Simulation summary

[vdW-DF2] rutile (TiO₂), -3% equibiaxial strain in (110): energy difference ΔE with respect to the unstrained lattice = 36.71 meV/atom, mean in-plane stress σ_∥ (positive = tensile) = -18.54 GPa
[DFT (PBE)] AlSbO₄ (P3₁21, #152), biaxially strained by +3% in the (0001) plane, cell otherwise fixed: energy difference ΔE with respect to the unstrained lattice = 3.920 meV/atom, mean in-plane stress σ_∥ (positive = tensile) = 1.332 GPa
[PET-OMAD-S (machine-learned potential)] rutile GeO₂ (P4₂/mnm, #136), -1.5% strain applied along the [001] axis: energy difference ΔE with respect to the unstrained lattice = 2.817 meV/atom, axial stress under uniaxial loading (tensile positive) = -6.409 GPa
[PET-OMat-S (machine-learned potential)] Y₂ScInN₄ (R3m, #160), -0.5% equibiaxial strain in (112̄0): energy difference ΔE with respect to the unstrained lattice = 0.767 meV/atom, mean in-plane stress σ_∥ (positive = tensile) = -1.781 GPa
[GFN1-xTB (tight binding)] ordered Ga₀.₂₅In₀.₇₅N (P3m1, #156), shear strain of +5.4% between the [112̄0] and [0001] directions: energy difference ΔE with respect to the unstrained lattice = 3.918 meV/atom, σ_shear = 1.440 GPa
[PBE+D3(BJ)] ordered Hf₀.₅Zr₀.₅Cl₄ (P2, #3), +1.5% equibiaxial strain in (001): energy difference ΔE with respect to the unstrained lattice = 0.808 meV/atom, mean in-plane stress σ_∥ (positive = tensile) = 0.462 GPa
[CHGNet 0.3.0 (machine-learned potential)] WCo₃PtNi₃ (P4̄m2, #115), -1% strain applied along the [110] axis: energy difference ΔE with respect to the unstrained lattice = 0.609 meV/atom, axial stress under uniaxial loading (tensile positive) = -1.670 GPa
[DFT (PBEsol)] rutile-type CoF₂, biaxially strained by +1.6% in the (001) plane, cell otherwise fixed (remark: doubtful): energy difference ΔE with respect to the unstrained lattice = 4.134 meV/atom
[SevenNet-l3i5 (machine-learned potential)] VSnSe4, sheet, +0.5% uniaxial strain in its plane, at right angles to a shortest lattice vector: energy difference ΔE with respect to the unstrained lattice = 0.131 meV/atom, uniaxial stress (tension positive) = 0.207 N/m
[rigid-ion Morse (force field)] BaSrTi₂O₆ (Fm3̄m, #225), +2% equibiaxial strain in (111): energy difference ΔE with respect to the unstrained lattice = 11.17 meV/atom, mean in-plane stress σ_∥ (positive = tensile) = 6.929 GPa
[DFT (LDA)] NaBiS₂ (R3̄m, #166), +1.6% equibiaxial strain in (0001): energy difference ΔE with respect to the unstrained lattice = 3.584 meV/atom, mean in-plane stress σ_∥ (positive = tensile) = 1.530 GPa
[DFT (PBE)] BaScInSi₂ (Cmmm, #65), -2.4% equibiaxial strain in (001) (remark: doubtful): energy difference ΔE with respect to the unstrained lattice = 6.132 meV/atom
[PET-OMat-S (machine-learned potential)] ordered Sn₀.₂₅Ge₀.₇₅ (P3̄m1, #164), biaxially strained by +1.6% in the (0001) plane, cell otherwise fixed: energy difference ΔE with respect to the unstrained lattice = 5.216 meV/atom, mean in-plane stress σ_∥ (positive = tensile) = 1.873 GPa
[GFN1-xTB (tight binding)] Ga₃PAs₂ (P3m1, #156), -3% strain applied along the [11̄00] axis: energy difference ΔE with respect to the unstrained lattice = 6.063 meV/atom, axial stress under uniaxial loading (tensile positive) = -2.772 GPa
[MACE-MPA-0 (machine-learned potential)] Pd₅InAs (P4/mmm, #123), -1% equibiaxial strain in (001): energy difference ΔE with respect to the unstrained lattice = 1.801 meV/atom, mean in-plane stress σ_∥ (positive = tensile) = -1.763 GPa
[PET-OMat-S+D3(BJ) (machine-learned potential)] V₂Sn₂S₇Se (P3m1, #156), +2% uniaxial deformation along [112̄0], cell otherwise fixed: energy difference ΔE with respect to the unstrained lattice = 2.802 meV/atom, axial stress under uniaxial loading (tensile positive) = 2.139 GPa
[PET-OMAD-S+D3(BJ) (machine-learned potential)] TaVO₅ (Pmn2₁, #31), +0.8% equibiaxial strain in (010): energy difference ΔE with respect to the unstrained lattice = 1.614 meV/atom, mean in-plane stress σ_∥ (positive = tensile) = 2.551 GPa
[rigid-ion Morse (force field)] ZnSiO₃ (Imm2, #44), -1.2% strain applied along the [100] axis: energy difference ΔE with respect to the unstrained lattice = 1.180 meV/atom, axial stress under uniaxial loading (tensile positive) = -3.538 GPa
[MACE-MPA-0 (machine-learned potential)] MnFePt2 (I-4m2), -0.5% uniaxial strain along [001]: energy difference ΔE with respect to the unstrained lattice = 0.184 meV/atom, axial stress under uniaxial loading (tensile positive) = -0.823 GPa
[DFT (PBE)] cubic WO₃, +2.4% uniaxial deformation along [111], cell otherwise fixed: energy difference ΔE with respect to the unstrained lattice = 7.810 meV/atom, axial stress under uniaxial loading (tensile positive) = 7.539 GPa
[PET-OMat-S (machine-learned potential)] Hf3ZrSe7Te, sheet, +1.2% biaxial strain in its plane: energy difference ΔE with respect to the unstrained lattice = 2.735 meV/atom, mean in-plane 2D stress (positive = tensile) = 0.851 N/m
[DFT (PBE)] AuScSe2 (P3m1), +2.4% biaxial strain in the (11-20) plane (remark: doubtful: it relaxed to a cell whose proportions differ from the given one's by over 8%): energy difference ΔE with respect to the unstrained lattice = 2.800 meV/atom, mean in-plane stress σ_∥ (positive = tensile) = 0.656 GPa
[GFN1-xTB (tight binding)] Ga5PAs4 (R3m), +1% biaxial strain in the (0001) plane: energy difference ΔE with respect to the unstrained lattice = 1.741 meV/atom, mean in-plane stress σ_∥ (positive = tensile) = 1.178 GPa
[PET-OMat-S+D3(BJ) (machine-learned potential)] ordered Ge₀.₂Si₀.₈C (I4̄m2, #119), +2.4% strain applied along the [110] axis: energy difference ΔE with respect to the unstrained lattice = 6.180 meV/atom, axial stress under uniaxial loading (tensile positive) = 7.845 GPa